Calculated properties

L10 FePd in P4/mmm by DFT (r2SCAN) -> elongation of the equilibrium shape 1.095, flatness of the equilibrium shape 1, share of the equilibrium shape on its main form of face 41 %, mean surface energy of the equilibrium shape 1.89 J/m², formation energy of a 5 nm particle 0.087 eV per atom, sphericity of the equilibrium shape 0.95
In2BiAs in I-42d by r2SCAN+rVV10 -> elongation of the equilibrium shape 1, flatness of the equilibrium shape 1, share of the equilibrium shape on its main form of face 60 %, mean surface energy of the equilibrium shape 0.537 J/m², formation energy of a 5 nm particle -0.037 eV per atom, sphericity of the equilibrium shape 0.92